ordered In0.75Ga0.25Se (Cm), ultrathin sheet, thickness of 2 layers by HISS+SOC → theoretical E_gap 2.14 eV
Nb2V3Ru (Cmmm) by DFT (PBEsol) → theoretical E_gap 0.00 eV
CrGeO4 (I4_1md) by HSE06 hybrid DFT (remark: doubtful) → theoretical E_gap 1.11 eV
corundum-type Ti2O3 (R-3c), (11-20) surface, 5.0 Å film by DFT (PBEsol) → theoretical E_gap 0.00 eV [measured: bulk Ti2O3 (α, R-3c): band gap = 0.1 eV (approximate value)]
Ir2Ni8Zn (C2/m), (100) surface plane, film thickness 12.2 Å by HISS → theoretical E_gap 0.00 eV
KAu3Sn3 (Pmmn), (100) surface, 7.0 Å film by HSE06 hybrid DFT → theoretical E_gap 0.00 eV
AgIn2AsSe2 (I-4m2), (100) surface plane, film thickness 6.4 Å by HISS+SOC (remark: doubtful: the run may have ended in a false, metastable or unconverged electronic or spin state) → theoretical E_gap 0.15 eV
YWN3 (C2/m), (010) surface plane, film thickness 5.3 Å by HSE06 hybrid DFT → theoretical E_gap 1.46 eV
La3Al4Ge2 (C2/m), (010) surface, 4.3 Å film by HSE06 hybrid DFT → theoretical E_gap 0.00 eV
KClF6 (R-3), (11-20) surface, 11.2 Å film by DFT (PBEsol) → theoretical E_gap 3.13 eV
HfPd2Au6, (100) film, about 12 Å thick (on the ordered crystal's own axes), with Cu for the outermost Au by HSEsol → theoretical E_gap 0.00 eV
MoRh2Al (P4/mmm) by HSE06 hybrid DFT → theoretical E_gap 0.00 eV